Simulation summary

With HSE06 hybrid DFT, we obtain for a vacancy of O next to a vacancy of O in monoclinic HfO2 in P21/c (on the O site with 3 Hf neighbours at a mean 2.08 Å and the O site with 3 Hf neighbours at a mean 2.08 Å, net spin 1 μB at charge +3 and 0 μB at charge +2) (remark: the pair isn't bound at some charges; such energies were too low in their lab check) a vertical emission energy if radiative (electron capture at charge +3) of 1.38 eV and a vertical photoionization energy (electron release from charge +2) of 3.28 eV.
With r2SCAN meta-GGA, we obtain for a Ga atom (bonded to 5 O; to 4 O without the defect; 3.75 Å from the defect) at an O vacancy (charge +2; the missing O was bonded to 2 Ga and 1 Zn; nearest metals Ga at 1.9 Å, Ga at 2.0 Å, Zn at 2.0 Å, Zn at 3.2 Å and Ga at 3.3 Å) in amorphous GaZnO_x (Ga/Zn = 2/1) (remark: not checked against measurements; a learned potential made the glass; includes a lasting rearrangement of the glass; without the cell's charged background, about 0.2 eV higher per unit of positive charge; with the core hole its sign may differ) an initial-state Ga 1s binding-energy shift (relative to its element's mean in the defect-free film) of 0.08 eV and an initial-state Ga 1s binding-energy shift (relative to the same atom without the defect) of -0.18 eV.
With r2SCAN ΔSCF on r2SCAN+rVV10 geometries, we obtain for a surface Si atom (bonded to Si, and to 3 O of the adsorbate; 1.7 Å below the adsorbate-free surface's top heavy atom) beside reacted RuO4 (split into ClO2Ru (with Cl from the slab, on Si) and 2 × O (on Si)) on Si(111):Cl with a single Cl on every topmost Si atom (surface coverage 0.87 nm⁻²) (remark: its lab check passed, but had no case like this; other products may be lower) a core-level Si 2p3/2 binding energy (from the vacuum level of the adsorbate-free surface, calibrated to one measured line) of 106.71 eV, a core-level Si 2p3/2 binding-energy shift (relative to the substrate's own line) of 1.64 eV, an initial-state part of the Si 2p3/2 shift (relative to the substrate's own line) of 0.56 eV and a final-state (screening) part of the Si 2p3/2 shift (relative to the substrate's own line) of 1.08 eV.
Calculations on an O atom (bonded to 1 In and 3 Zn at 1.91 to 2.32 Å) in amorphous indium gallium zinc oxide with an atomic ratio of In:Ga:Zn = 2:1:2 (pristine, quenched model 7) with LAK on r2SCAN geometries (remark: such values missed their lab check; a learned potential made the glass) yield a quadrupole coupling C_Q of ¹⁷O of 1.02 MHz.
With HSE06 hybrid DFT, we obtain for Zn_Hf defect near the interface between amorphous HfO2 and the amorphous In3GaZn2O8 beneath it (a-In3GaZn2O8 side, 0.1 Å from interface 1, site with 6 O nearest neighbors) (remark: one site in one model; this method missed its lab check) an isotropic O-17 hyperfine coupling of the atom with the most spin (charge state -1) of -61.3 MHz.
Calculations on an O atom (of a hydroxyl; neighbours Zn at 1.99 Å (which has 5 O), In at 2.25 Å (6 O), In at 2.33 Å (5 O); H at 0.988 Å; 0.99 Å from the defect) at interstitial H (charge +1; as a hydroxyl; nearest metals Zn at 2.5 Å, In at 2.8 Å, In at 2.9 Å, In at 2.9 Å and In at 3.0 Å) in amorphous indium gallium zinc oxide with an atomic ratio of In:Ga:Zn = 10:1:1 with HSE06 ΔSCF on r2SCAN geometries (remark: a learned potential made the glass; without the cell's charged background, about 0.2 eV higher per unit of positive charge) yield a core-level O 1s binding-energy shift (relative to its element's mean in the defect-free film) of 1.44 eV.
Calculations on a vacancy of O in α-quartz GeO2 in P3121 (net spin 1 μB at charge +1 and 0 μB at charge 0, in a metastable form at charge 0) with r2SCAN meta-GGA (remark: one charge is never the lowest (negative U); this method missed its lab check) yield a transition level above valence band (+1/0) of 2.69 eV and a transition level below conduction band (+1/0) of 1.53 eV.
Calculations on a vertically stacked bilayer of PtSSe over SnS2 (PtSSe ordered S-Pt-Se from below) at the midway point between AbC AbC and AbC BcA stacking (stacking written from the bottom layer up, anion sites capitalized, lattice mismatch fully accommodated by strain) with r2SCAN+rVV10 (remark: not checked against measurements) yield an energy relative to AbC AbC stacking of 20.78 meV per unit cell, an interlayer spacing between the facing atomic planes of 3.086 Å and an electrostatic potential step (vacuum above minus below) of 625.7 mV.
With r2SCAN meta-GGA, we obtain for C on O's site next to C on O's site in monoclinic ZrO2 in P21/c (charge +1, at a 3-fold site of O, C1 symmetry, local vibrational mode: the only one, mainly a stretch of C-C) a share of the mode's kinetic energy (on the other of the defect's two C) of 0.51 and a share of the mode's kinetic energy (on one of the defect's two C) of 0.49.
With harmonic transition-state theory on optB88-vdW//rev-vdW-DF2, we obtain for the reaction SiBrI3* → SiI3* + Br* on Si-terminated ZrSi2(021) (axes c < a < b) (remark: the same calculation in rev-vdW-DF2 missed its lab check on barriers; the surface itself rearranges; only an estimate, as no saddle converged) a log10 of the backward rate constant in s⁻¹ (300 °C, per site at unit coverages) of -3.1 and a log10 of the reaction probability per collision from the gas (300 °C) of 0.0.
With r2SCAN meta-GGA, we obtain for Y on Ti's site next to interstitial H in anatase TiO2 in I41/amd (charge 0, C1 but nearly Cs symmetry, atom: the defect's H, with 1 O as neighbours) a distance H···O (to the nearest acceptor that the O-H faces) of 2.07 Å, a distance O···O (to the nearest acceptor that the O-H faces) of 2.58 Å and an angle O-H···O (to the nearest acceptor that the O-H faces) of 111 degrees.
Calculations on a Si atom (in SiH2; bonded to 2 H, and to N of the surface) of the adsorbed product of the step SiH3* → SiH2* + H* (earlier: SiH3(NiPr2) dissociates at its bond to NiPr2) on bare (100) face of TiN (surface coverage 0.86 nm⁻²) with RPBE ΔSCF on r2SCAN+rVV10 geometries (remark: its lab check passed, but had no case like this; the product may have lower forms) yield a core-level Si 2p3/2 binding energy (from the Fermi level, calibrated to one measured line) of 100.46 eV.
Calculations on a free-standing (100) film of 6 cation layers cut from antipolar orthorhombic (Pbca) Hf0.5Zr0.5O2 (indexed on a 10.0 × 5.2 × 5.1 Å cell, Hf and Zr in alternate planes, with 1 HCl taken up on each face per 27 Å² cell) with HSE06 on r2SCAN+rVV10 geometries (remark: not checked against measurements; the bare film is only metastable) yield an energy change from the bare film (per HCl taken up, negative if favorable) of -1.862 eV.
With B3LYP-D4/C-PCM, we obtain for the fifth transition state in the aqueous cleavage of the Zr-O bond of Zr(OH)3-OZr(OH)3 (a cluster model of ZrO2) by two HF (3 further explicit waters, etchant at 1 mol/L, its parts already together, a path on which the metal first binds the new group; at this point: Zr-O breaks) a Zr-O distance (bond to the leaving group) of 3.061 Å and a magnitude of the imaginary frequency of 116 cm-1.
With r2SCAN meta-GGA, we obtain for the (110) SnO2 surface in P4_2/mnm (rutile-type, 16.8 Å slab model with two oxygen-terminated surfaces, cut across a 0.75 Å interlayer gap, geometry optimized in the 1×1 cell) (remark: may be a surface state) a depth of the highest filled level below the vacuum level of 7.66 eV.
Calculations on O interstitial defect in amorphous In2O3 (at the position where it settles into a peroxide moiety at charge 0, one O bridging In atoms at 2.12 and 2.20 Å, the other bridging In atoms at 2.17 and 2.21 Å) with HSE06 hybrid DFT (remark: a learned potential made the glass; not checked against measurements, and a related check on crystals missed; a single hole may be bound too weakly; one site in one model; includes a lasting rearrangement of the glass) yield a transition level below conduction band (0/-1) of 0.25 eV, a transition level below conduction band (-1/-2) of 1.07 eV, a transition level above valence band (0/-1) of 1.79 eV and a transition level above valence band (-1/-2) of 0.97 eV.